Computed values

amorphous In-Ga-Zn-O (In:Ga:Zn = 5:1:6), O atom (bonded to 4 In at 2.07 to 2.54 Å), pristine, quenched model 1; DFT (r2SCAN) (remark: such values missed their lab check; a learned potential made the glass); nuclear quadrupole coupling constant C_Q of ¹⁷O 3.68 MHz; quadrupole asymmetry parameter η 0.17
amorphous InGaZnO₄ quenched at 3 K/ps, O atom (bonded to 1 In, 1 Ga and 2 Zn; 3.36 Å from the defect) at interstitial H (charge +1; as a hydroxyl; nearest metals Ga at 2.3 Å, Ga at 2.7 Å, In at 2.8 Å, Zn at 2.9 Å and In at 3.0 Å); HSE06 on r²SCAN geometries (remark: such values missed their lab check; a learned potential made the glass; includes a lasting rearrangement of the glass); nuclear quadrupole coupling constant C_Q of ¹⁷O -2.73 MHz
amorphous In-Ga-Zn-O (In:Ga:Zn = 4:2:3), O atom (bonded to 1 In, 1 Ga and 2 Zn; to 1 In, 1 Ga and 1 Zn without the defect; 2.94 Å from the defect) at an O vacancy holding one H (charge -1; as H on metal; the missing O was bonded to 2 In and 2 Ga; nearest metals In at 1.5 Å, Zn at 1.7 Å, In at 2.3 Å, Ga at 2.8 Å and Ga at 3.7 Å); HSE06 on r²SCAN geometries (remark: such values missed their lab check; a learned potential made the glass; metals trap two of the electrons, and in HSE06 such forms are almost never as stable as charge +1); nuclear quadrupole coupling constant C_Q of ¹⁷O 3.49 MHz
amorphous In-Ga mixed oxide with a molar In-to-Ga ratio of 1:1, O atom (bonded to 1 In and 2 Ga; 3.35 Å from the defect) at an O vacancy holding two H (charge +2; as one H on metal and a hydroxyl; the missing O was bonded to 2 In and 1 Ga; nearest metals Ga at 1.9 Å, In at 2.3 Å, In at 2.3 Å, Ga at 3.6 Å and In at 3.7 Å); LAK on r²SCAN geometries (remark: such values missed their lab check; a learned potential made the glass); nuclear quadrupole coupling constant C_Q of ¹⁷O 4.18 MHz